DFT results

[optB86b-vdW] parallel bilayer of BN midway between Ab Bc and Ab Ca stacking, at 8 GPa vertical pressure, sites listed from the bottom up, capitals for anions (remark: not checked against measurements; sensitive to the choice of valence shells): energy (enthalpy) relative to Ab Bc stacking = 13.64 meV per unit cell, spacing of the atomic planes bounding the van der Waals gap = 2.920 Å